ZrSi3C2Ge2 (space group P3m1) by WC -> near-Fermi-level density of states (DOS, window half-width ≈ 0.2 eV) 0.311 states/eV per atom
orthorhombic NbTaSiGe (space group Pmm2), under an applied pressure of 16 GPa by DFT-PBE -> near-Fermi-level density of states (DOS, window half-width ≈ 0.2 eV) 0.368 states/eV per atom
trigonal SnSeTe (space group P3m1), constrained to the PtSeTe lattice by LDA (VWN) -> near-Fermi-level density of states (DOS, window half-width ≈ 0.2 eV) 0.401 states/eV per atom, average Fermi velocity 9.707 10⁵ m/s
Cr2AlNbSe6 (space group R3, No. 146), -0.75% isotropic strain within the (0001) plane by DFT-PBE -> near-Fermi-level density of states (DOS, window half-width ≈ 0.2 eV) 0.323 states/eV per atom, spin polarisation near the Fermi level -53.29 %, largest atomic spin magnetic moment 3.068 μB
orthorhombic Nb$_{2}$Ti$_{2}$CN$_{3}$ (space group Cmmm) by revPBE -> near-Fermi-level density of states (DOS, window half-width ≈ 0.2 eV) 0.396 states/eV per atom
tetragonal ordered Ta$_{0.5}$Nb$_{0.5}$Se$_{4}$ (space group P422) by DFT-PBE -> near-Fermi-level density of states (DOS, window half-width ≈ 0.2 eV) 0.259 states/eV per atom, isotropic shear modulus μ (Hill approximation) 34.13 GPa, Young's modulus (Voigt–Reuss–Hill average) 82.76 GPa, elastic tensor component C$_{11}$ 107.7 GPa, elastic tensor component C$_{12}$ 23.20 GPa, elastic tensor component C$_{13}$ 11.18 GPa
Ru2Co3Au3 (space group P4mm), +2% uniaxial strain along [100] by MS2 (remark: doubtful: the cells may be in different spin or electronic states, so their differences needn't come from the stated change) -> near-Fermi-level density of states (DOS, window half-width ≈ 0.2 eV) 0.765 states/eV per atom, spin polarisation near the Fermi level -22.31 %, largest atomic spin magnetic moment 2.091 μB
trigonal Rb$_{4}$CoAuC$_{4}$ (space group P$\bar{3}$m1) by DFT (r2SCAN) -> near-Fermi-level density of states (DOS, window half-width ≈ 0.2 eV) 0.406 states/eV per atom, spin polarisation near the Fermi level -52.98 %, largest atomic spin magnetic moment 0.991 μB
tetragonal GeAs$_{2}$S$_{2}$Te$_{2}$ (space group I$\bar{4}$m2) by DFT-PBE (remark: doubtful) -> near-Fermi-level density of states (DOS, window half-width ≈ 0.2 eV) 0.328 states/eV per atom
trigonal ordered Ge$_{1.5}$Si$_{0.5}$C (space group P3m1) by DFT (LDA) -> near-Fermi-level density of states (DOS, window half-width ≈ 0.2 eV) 0.303 states/eV per atom
cubic W$_{7}$Co (space group Im$\bar{3}$m) by LAK -> near-Fermi-level density of states (DOS, window half-width ≈ 0.2 eV) 0.411 states/eV per atom, spin polarisation near the Fermi level 30.38 %, largest atomic spin magnetic moment 2.021 μB
trigonal WSnTe$_{4}$ (space group P3m1) by rSCAN -> near-Fermi-level density of states (DOS, window half-width ≈ 0.2 eV) 0.554 states/eV per atom
orthorhombic CoPt$_{2}$Ni (space group Pmm2) by DFT (r2SCAN) -> near-Fermi-level density of states (DOS, window half-width ≈ 0.2 eV) 0.912 states/eV per atom, average Fermi velocity 3.426 10⁵ m/s, spin polarisation near the Fermi level -67.99 %, largest atomic spin magnetic moment 2.154 μB
tetragonal ordered PdSi$_{0.25}$Ge$_{0.75}$ (space group I4mm), ε_[100] = -1.6%, uniaxial by DFT-PBE -> near-Fermi-level density of states (DOS, window half-width ≈ 0.2 eV) 0.269 states/eV per atom, strain energy 2.400 meV atom⁻¹, uniaxial stress (tension positive) -3.063 GPa
hexagonal WReSe$_{2}$Te$_{2}$ (space group P$\bar{6}$m2) by LDA (VWN) -> near-Fermi-level density of states (DOS, window half-width ≈ 0.2 eV) 0.471 states/eV per atom, largest atomic spin magnetic moment 0.000 μB
Mo3Cr3Si2 (space group R32) by DFT-PBE -> near-Fermi-level density of states (DOS, window half-width ≈ 0.2 eV) 0.659 states/eV per atom
rhombohedral Mg$_{3}$Ag$_{4}$In (space group R$\bar{3}$m), (0001) biaxial strain, ε$_{∥}$ = +1%, ε$_{⊥}$ = 0 by DFT-PBEsol -> near-Fermi-level density of states (DOS, window half-width ≈ 0.2 eV) 0.253 states/eV per atom, strain energy 2.089 meV atom⁻¹, average in-plane stress (tensile positive) 1.831 GPa
monoclinic VSnS$_{4}$ (space group P2/m), ε_[001] = -1.6%, uniaxial by PBE+D3(BJ) -> near-Fermi-level density of states (DOS, window half-width ≈ 0.2 eV) 0.436 states/eV per atom, spin polarisation near the Fermi level 62.19 %, largest atomic spin magnetic moment 0.815 μB, strain energy 2.079 meV atom⁻¹, uniaxial stress (tension positive) -2.049 GPa
orthorhombic WMo$_{2}$ (space group Fmmm), ε_[010] = +1%, uniaxial by DFT-PBE -> near-Fermi-level density of states (DOS, window half-width ≈ 0.2 eV) 0.581 states/eV per atom, strain energy 1.420 meV atom⁻¹, uniaxial stress (tension positive) 2.984 GPa
rhombohedral Ti$_{4}$HfCN$_{4}$ (space group R3m), -1.5% biaxial strain parallel to (0001) by DFT (LDA) -> near-Fermi-level density of states (DOS, window half-width ≈ 0.2 eV) 0.340 states/eV per atom, strain energy 7.860 meV atom⁻¹, average in-plane stress (tensile positive) -8.786 GPa
MgPb (space group P63/mmc), on the lattice of PtPb by DFT-PBEsol -> near-Fermi-level density of states (DOS, window half-width ≈ 0.2 eV) 0.427 states/eV per atom, average Fermi velocity 8.686 10⁵ m/s, isotropically averaged Drude plasma energy 7.435 eV, basal-plane Drude plasma energy ħω_p 7.343 eV, intraband plasma frequency ω$_{p}$ (E ∥ c) 7.616 eV, (ρλ)_avg over directions 9.594 10⁻¹⁶ Ω m²
monoclinic ZrTi$_{3}$Si$_{2}$Ge$_{2}$ (space group Pm), (001) biaxial strain, ε$_{∥}$ = -1.5%, ε$_{⊥}$ = 0 by DFT-PBE -> near-Fermi-level density of states (DOS, window half-width ≈ 0.2 eV) 0.375 states/eV per atom
Ti2AgAl (space group P4/mmm) by DFT-PBEsol -> near-Fermi-level density of states (DOS, window half-width ≈ 0.2 eV) 1.114 states/eV per atom, average Fermi velocity 2.722 10⁵ m/s
tetragonal Mn$_{2}$NiAu (space group P4/mmm) by rSCAN -> near-Fermi-level density of states (DOS, window half-width ≈ 0.2 eV) 0.493 states/eV per atom, average Fermi velocity 5.694 10⁵ m/s, spin polarisation near the Fermi level -39.57 %, largest atomic spin magnetic moment 3.996 μB